Compound; Symmetry; System; Functional; Remark; Result
MoS2; -; recoiling Mo atom, 2H polytype, bonded to 6 S, 150-atom cell at 0 K, at r2SCAN+rVV10's lattice, kicked about 3° off [-1010], 38° from pointing at a bonded neighbour, on a line that passes 1.5 Å from the S atom 1.9 Å ahead, one trajectory after a recoil of 42.8 eV; RPBE on r2SCAN geometries; "not checked against measurements; run without spin, though a magnetic state lies lower"; stored defect energy after relaxation 8.86 eV
Al2O3 (alumina); -; Al PKA, structure: corundum, PKA coordination: 6 O, cell: 190 atoms, temperature: 0 K, recoil angle to [000-1]: ~3°, angle from head-on to a bonded neighbor: 61°, impact parameter: 0.2 Å (Al atom 3.8 Å ahead), recoil energy: 15.7 eV, one trajectory; r²SCAN; not checked against measurements; stored defect energy after relaxation 2.31 eV
WS2 (tungsten disulfide); -; S PKA, 2H polytype, bonded to 3 W, 150-atom cell at 0 K, r2SCAN+rVV10 lattice, recoil about 3° off [0001] and 47° from a bonded neighbour, impact parameter 0.2 Å to the S atom 3.1 Å ahead; r2SCAN molecular dynamics; not checked against measurements; stored energy E_stored of the relaxed displacement damage from a primary knock-on atom of 35.7 eV 6.51 eV
InP (indium phosphide); F-43m; P PKA, primary knock-on atom with 4 bonds to In, initial kinetic energy 10.9 eV, directed along [0.75 0.4 1], 54° from head-on with a bonded neighbor, aimed 1.4 Å wide of the P atom 3.9 Å ahead, one 144-atom simulation at 0 K; r²SCAN; not checked against measurements; stored defect energy after relaxation 3.16 eV
WSe2 (tungsten diselenide); -; Se PKA, 2H phase, CN = 3 (W), 150-atom supercell, T = 0 K, r2SCAN+rVV10 lattice parameters, v₀ ∥ [-0.11 -0.89 1 -0.55], 104° from a bond axis, miss distance 1.2 Å to the Se atom 4.9 Å ahead, single MD trajectory, 11.9 eV PKA; PBEsol on r2SCAN geometries; not checked against measurements; stored defect energy after relaxation 6.24 eV
Sb2Te3 (antimony telluride); -; Te PKA, tetradymite-type (R-3m), 3-fold Sb coordination of the PKA, 140 atoms, 0 K, r2SCAN+rVV10 lattice constants, PKA launched ~3° from the bond vector to one neighbour, 3° from the nearest PKA→neighbour bond vector, polar angle 53° from c, passing 0.2 Å from the Sb atom 3.0 Å along its path, one run with E_PKA = 35.7 eV; r²SCAN; "not checked against measurements; may depend on the cell's size, as an interstitial ended nearer an image of its vacancy; a replacement chain ran right across the periodic cell, so a large crystal's damage may differ"; stored defect energy after relaxation 4.36 eV
InGaZnO4 (IGZO); -; O PKA, layered, ordered Ga/Zn sites, lattice constants b < a < c, 2 Ga + 2 Zn neighbours, 182 atoms, T = 0 K, PKA direction [1 -0.3 -0.75], 42° from the nearest bond direction, impact parameter 0.3 Å on the O atom 2.6 Å along the path, single run with E_PKA = 24.8 eV; HSE06 on r2SCAN geometries; not checked against measurements; stored defect energy after relaxation 6.05 eV
HfO2; -; recoiling O atom, monoclinic baddeleyite structure, axes a < b < c, β = 99°, bonded to 4 Hf, 192-atom cell at 0 K, kicked along [1 0.58 -0.25], 31° from pointing at a bonded neighbour, on a line that passes 1.0 Å from the O atom 2.8 Å ahead, one trajectory after a recoil of 35.7 eV; RPBE on r2SCAN geometries; not checked against measurements; stored defect energy after relaxation 5.23 eV
GaN; P63mc; recoiling Ga atom, wurtzite structure, bonded to 4 N, 192-atom cell at 0 K, kicked about 3° off the line of one of its bonds, towards that neighbour, 3° from pointing at a bonded neighbour, 108° from the c axis, on a line that passes 0.1 Å from the N atom 1.9 Å ahead, one trajectory after a recoil of 27.1 eV; r²SCAN; not checked against measurements; stored defect energy after relaxation 14.16 eV
BN (boron nitride); F-43m; B PKA, struck atom bonded to 4 N, 27.1 eV transferred, single event, 184 atoms per cell, 0 K, initial momentum ~3° off [110] and 38° off the direction to a bonded atom, B lying 2.5 Å downrange at a lateral offset of 0.1 Å; r²SCAN; not checked against measurements; stored defect energy after relaxation 14.17 eV